Calculated properties

Within GGA-PBEsol, a Sn-for-Al substitution (4-fold site) in magnesium aluminum oxide MgAl<sub>2</sub>O<sub>4</sub> (space group R3m, rhombohedral) (1 of 8 replaced) (remark: doubtful) is found to have a substitution energy E<sub>sub</sub> of 4.75 eV.
A Si-for-B substitution (next to 6 B) in icosahedral boron arsenide (B<sub>6</sub>As) (1 of 24 replaced) was studied in GGA-PBE, where its substitution energy E<sub>sub</sub> equals 2.22 eV.
A F-for-O substitution (next to 3 Mg and 3 Zn) in ordered Mg<sub>0.5</sub>Zn<sub>0.5</sub>O (space group R-3m, rhombohedral) (1 of 16 replaced) was studied in LDA (remark: doubtful: it includes the strain energy of another functional's geometry), where its substitution energy E<sub>sub</sub> equals 0.99 eV.
Within GGA-PBE, a La-for-Sr substitution in strontium titanium ruthenium oxide Sr<sub>2</sub>TiRuO<sub>6</sub> (space group P4/mmm, tetragonal) (1 of 8 replaced) (remark: doubtful: it includes the strain energy of another functional's geometry) is found to have a substitution energy E<sub>sub</sub> of -1.46 eV.
Within GGA-PBE, a Si-for-N substitution (site 1 of 4) in ordered Ga<sub>0.5</sub>Al<sub>2.5</sub>N<sub>2</sub>As (space group P3m1, trigonal) (1 of 16 replaced) (remark: doubtful) is found to have a substitution energy E<sub>sub</sub> of 3.79 eV.
An Al-for-Sn substitution (9-fold site) in intermetallic NaSn<sub>5</sub> (space group P-42<sub>1</sub>m, tetragonal) (1 of 20 replaced) was studied in r²SCAN (remark: doubtful), where its substitution energy E<sub>sub</sub> equals 0.44 eV.
A Zn-for-B substitution (site 4 of 4) in AlB<sub>4</sub>N<sub>4</sub>P (space group R3m, rhombohedral) (1 of 16 replaced) was studied in LDA (remark: doubtful: it includes the strain energy of another functional's geometry), where its substitution energy E<sub>sub</sub> equals 3.54 eV.
Within PET-OMat-S (machine-learned potential), a Sn-for-Al substitution (next to 8 Al, 2 Ta and 2 Ti) in intermetallic TiTaAl<sub>6</sub> (space group P4/mmm, tetragonal) (1 of 24 replaced) is found to have a substitution energy E<sub>sub</sub> of 0.83 eV.
Within GGA-PBEsol, As substituting for S (site 1 of 2) in HgS (space group P63mc) (under +0.75% of biaxial strain in the (0001) plane, 1 in 16) is found to have a substitution energy E<sub>sub</sub> of 1.24 eV.
A Sb-for-Pb substitution in Li<sub>2</sub>PbGeSe<sub>4</sub> (space group I-4, tetragonal) (1 of 4 replaced) was studied in SevenNet-l3i5 (machine-learned potential), where its substitution energy E<sub>sub</sub> equals 1.12 eV.
Within r2SCAN+rVV10, a Cl-for-O substitution (site 2 of 3) in aluminum oxide Al<sub>2</sub>O<sub>3</sub> (space group R3m, rhombohedral) (1 of 21 replaced) (remark: doubtful: it includes the strain energy of another functional's geometry) is found to have a substitution energy E<sub>sub</sub> of 7.46 eV.
Within PET-OMAD-S (machine-learned potential), a Hg-for-Al substitution in chalcopyrite CuAlTe<sub>2</sub> (1 of 8 replaced) is found to have a substitution energy E<sub>sub</sub> of 0.79 eV.